Computed values

When a neutral C antisite on the N site in Hf$_2$CN [R$\bar{3}$m] (28 atoms per supercell) is calculated with DFT (r2SCAN), the electronic density of states near the Fermi level (within about 0.4 eV) is 0.202 states/eV per atom. When P substituting for Sb (7-fold site) in Mo3Sb7 [Im-3m] (1 in 28) is calculated with DFT (LDA) (remark: doubtful), the electronic density of states near the Fermi level (within about 0.4 eV) is 0.689 states/eV per atom.